Computed values

formula  symmetry  system  theory  IP [eV]
GaAl2P3(11-20)  #156  5.8 Å slab  DFT (PBEsol)  5.60